Calculations on ordered Ta₀.₅Nb₀.₅N (P-6m2, No. 187) with DFT-PBEsol yield a C44 of 244.8 GPa, a Poisson's ratio (Voigt–Reuss–Hill average) of 0.218, a speed of sound (longitudinal, polycrystalline) of 7.568 km/s, a transverse wave speed cT in a polycrystalline solid of 4.543 km/s and a θD^el of 680.1 K. Calculations on B₂NP (P3m1, No. 156) with DFT-PBEsol yield a C44 of 166.8 GPa, a Poisson's ratio (Voigt–Reuss–Hill average) of 0.165, an empirical Vickers hardness estimate of 28.81 GPa, a speed of sound (longitudinal, polycrystalline) of 12.23 km/s, a transverse wave speed cT in a polycrystalline solid of 7.744 km/s and a θD^el of 1234 K. Calculations on ZrTaSi2 (R-3m) with SevenNet-0 (machine-learned potential) (remark: doubtful: it relaxed to a cell whose proportions differ from the given one's by over 8%) yield a C44 of 108.8 GPa, a Poisson's ratio (Voigt–Reuss–Hill average) of 0.377, a speed of sound (longitudinal, polycrystalline) of 5.166 km/s, a transverse wave speed cT in a polycrystalline solid of 2.299 km/s and a θD^el of 295.0 K. With DFT-PBEsol, we obtain for CuZn (Pm-3m, No. 221) (keeping the AuZn lattice) a C44 of 39.85 GPa, a direction-averaged Drude plasma frequency of 9.066 eV, a (ρλ)_avg over directions of 7.903 10⁻¹⁶ Ω m² and a Poisson's ratio (Voigt–Reuss–Hill average) of 0.318. As measured, unstrained CuZn (Pm-3m) has a Poisson's ratio of 0.356 (298 K, adiabatic, Hill average of single-crystal elastic constants, ultrasonic). As measured, unstrained CuZn (beta-brass, Pm-3m) has a C44 of 82.2 GPa (single crystal, 298 K, ultrasonic pulsing). Calculations on In₂AlAs₃ (I-4m2, No. 119) with PET-OMAD-S (machine-learned potential) yield a C44 of 36.66 GPa, a Poisson's ratio (Voigt–Reuss–Hill average) of 0.294, an empirical Vickers hardness estimate of 4.142 GPa, a speed of sound (longitudinal, polycrystalline) of 4.314 km/s, a transverse wave speed cT in a polycrystalline solid of 2.328 km/s and a θD^el of 260.1 K. With PET-OMat-S (machine-learned potential), we obtain for TaMoN₂ (P6₃/mmc, No. 194) a C44 of 258.6 GPa, a Poisson's ratio (Voigt–Reuss–Hill average) of 0.224, a speed of sound (longitudinal, polycrystalline) of 7.495 km/s, a transverse wave speed cT in a polycrystalline solid of 4.468 km/s and a θD^el of 672.5 K. With PET-OMAD-S (machine-learned potential), we obtain for Ti2NbAl5 (P4/mmm) a C44 of 89.12 GPa, a Poisson's ratio (Voigt–Reuss–Hill average) of 0.229, a speed of sound (longitudinal, polycrystalline) of 6.886 km/s, a transverse wave speed cT in a polycrystalline solid of 4.083 km/s and a θD^el of 537.0 K. With PET-OMAD-S (machine-learned potential), we obtain for hexagonal hafnium diboride a C44 of 221.1 GPa, a Poisson's ratio (Voigt–Reuss–Hill average) of 0.148, a speed of sound (longitudinal, polycrystalline) of 6.657 km/s, a transverse wave speed cT in a polycrystalline solid of 4.279 km/s and a θD^el of 654.6 K. Measurements on it find a Poisson's ratio of 0.12 (AlB2 type) and a Debye temperature of 550 K. Calculations on Ba2CuO2I (R-3m) with PET-OMAD-S (machine-learned potential) yield a C44 of 10.72 GPa, a Poisson's ratio (Voigt–Reuss–Hill average) of 0.355, a speed of sound (longitudinal, polycrystalline) of 3.382 km/s, a transverse wave speed cT in a polycrystalline solid of 1.605 km/s and a θD^el of 179.1 K. Calculations on Ni₃AgIn₂ (P-6m2, No. 187) with MACE-MPA-0 (machine-learned potential) yield a C44 of 29.57 GPa, a Poisson's ratio (Voigt–Reuss–Hill average) of 0.305, a speed of sound (longitudinal, polycrystalline) of 4.200 km/s, a transverse wave speed cT in a polycrystalline solid of 2.224 km/s and a θD^el of 286.6 K. With PET-OMAD-S (machine-learned potential), we obtain for hcp technetium (P6₃/mmc, No. 194) a C44 of 114.2 GPa, a Poisson's ratio (Voigt–Reuss–Hill average) of 0.333, a speed of sound (longitudinal, polycrystalline) of 5.969 km/s, a transverse wave speed cT in a polycrystalline solid of 2.985 km/s and a θD^el of 413.6 K. Experiment gives it a Poisson's ratio of 0.309 (hcp, polycrystal, 298 K), a longitudinal speed of sound of 6220 m/s (hcp, polycrystal, 298 K), a transverse speed of sound of 3270 m/s (hcp, polycrystal, 298 K) and a Debye temperature of 422 K (298 K). With PET-OMAD-S+D3(BJ) (machine-learned potential), we obtain for KSnP (P6₃mc, No. 186) a C44 of 22.38 GPa, a Poisson's ratio (Voigt–Reuss–Hill average) of 0.271, a speed of sound (longitudinal, polycrystalline) of 3.917 km/s, a transverse wave speed cT in a polycrystalline solid of 2.197 km/s and a θD^el of 242.2 K.